Calculated properties

formula  system  functional  remark  result
aqueous cleavage of the Zn-O bond of Zn(OH)(H2O)2-OZn(OH)(H2O)2 (a cluster model of an oxide of In, Ga, Zn or Sn, such as IGZO or ITO) by HO2⁻ (keeping its O-O bond)  3 additional explicit water molecules, 1 M etchant, pathway in which the metal first binds the incoming group  r²SCAN-D4/SMD//B3LYP-D4  this method missed its lab check; the metal has fewer neighbors than in many solids, so may react far more easily than its film; the metal may hold too few waters; ωB97M-V's barriers on metals are below measured ones; forms with a further bridge, which can be much lower, were left out  Gibbs energy barrier at 25 °C (largest rise from the reactants or any minimum reached first) 27.6 kJ/mol; log10 of the Eyring rate per bond in s⁻¹ (25 °C, 1 mol/L of etchant) 8.0
oxidation of the Si–H bond in SiH2(OH)-H by H2O2 in aqueous solution  with 3 extra water molecules treated explicitly, 1 mol L⁻¹ etchant, oxidation via a multistep mechanism  ωB97M-V/C-PCM//B3LYP-D4  this method missed its lab check  Gibbs energy barrier at 25 °C (largest rise from the reactants or any minimum reached first) 113.2 kJ/mol; log10 of the Eyring rate per bond in s⁻¹ (25 °C, 1 mol/L of etchant) -7.0
cleavage of the Ge-H bond of GeH2(GeH3)-H (a cluster model of germanium) by OH⁻ with N(CH3)4⁺ in aqueous solution  1 M pre-complexed etchant, +3 explicit H2O, direct reaction, no adduct formed  r²SCAN-D4/SMD//B3LYP-D4  this method missed its lab check; rough, as its top isn't a saddle; ωB97M-V's barriers for Ge and SiGe are far above those from measured etch rates  Gibbs energy barrier at 25 °C (largest rise from the reactants or any minimum reached first) 117.2 kJ/mol; log10 of the Eyring rate per bond in s⁻¹ (25 °C, 1 mol/L of preassociated etchant) -7.7
aqueous oxidation of the Si-P bond of SiH2(OH)-PH2 (a cluster model of phosphorus-doped silicon) by H2O2 with NH3  3 more explicit waters, c(etchant) = 1 mol/L, etchant preassembled, oxidation in multiple steps  ωB97M-V/C-PCM//B3LYP-D4  this method missed its lab check  Gibbs energy barrier at 25 °C (largest rise from the reactants or any minimum reached first) 56.4 kJ/mol; log10 of the Eyring rate per bond in s⁻¹ (25 °C, 1 mol/L of preassociated etchant) 2.9